Computed values

m-HfO2, Mo in an interstitial position (Mo_i), charge +3, spin 1/2, about C1 symmetry, nucleus: O with 1 Mo at 2.04 Å and 4 Hf at 2.13 to 2.50 Å, 2.04 Å from the atom with the most spin by DFT-HSE06 -> spin-up minus spin-down p occupation in the atom's PAW sphere 0.022 electrons